First-principles data

* TaW2CN2 (Cm, no. 8): r2SCAN+D3(BJ)-ATM formation energy -0.65 eV per atom
* Cd2Zn3O5 (Cm, no. 8): r2SCAN0 theoretical smallest direct gap 2.595 eV [observed: Cd0.4Zn0.6O (alloy, wurtzite, P63mc): optical gap = 2.95 eV (direct, electrodeposited polycrystalline film, optical transmission)]